DFT results

At the PBEsol+DMFT level, Ir3RuO8 in R-3, No. 148 shows a largest lasting moment of a d shell in the paramagnet of 0.411 μB, a largest instantaneous moment of a d shell of 1.518 μB and a mass enhancement of the quasiparticles of 1.123.